compound  system  theory  remark  result
a-HfO₂ carrying 6.7 OH nm⁻², 1.7 nm⁻² of which were then replaced by Cl  recoil ejection of HfCl from the surface, whole HfCl group kicked away from the surface along its normal, ligands shared with neighbours included, 6 Hf-O and 1 Cl-Hf surface bonds, Hf 3.57 Å below the topmost atom, 1.19 nm² slab cell at 0 K  RPBE on r2SCAN geometries  not checked against measurements; a learned potential made the glass  frozen-fragment dissociation energy for loss of neutral HfCl 19.16 eV
clean Cu(100) + 3.9 Cl/nm²  recoil ejection of Cu from the surface, outward normal recoil of Cu (8 Cu-Cu, 1 Cu-Cl surface bonds, depth 1.69 Å below the top atom), cell area 1.01 nm², 0 K  RPBE on r2SCAN geometries  the same calculation in r2SCAN missed its lab check on differences between elements' cohesive energies  ΔE for removal of neutral Cu to infinity (all atoms frozen) 3.21 eV
initially bare Al(111), then modified (added O: 7.3 per nm²)  recoil ejection of AlO from the surface, kick along the outward normal to the group AlO as a whole with ligands that it shared with its neighbours, which has 8 Al-Al, 1 Al-O and 2 O-Al bonds to the surface and whose Al lies 0.70 Å below the highest atom, 0.83 nm² cell at 0 K  PBEsol on r2SCAN geometries  the same calculation in r2SCAN missed its lab check on differences between elements' cohesive energies  frozen-fragment dissociation energy for loss of neutral AlO 7.90 eV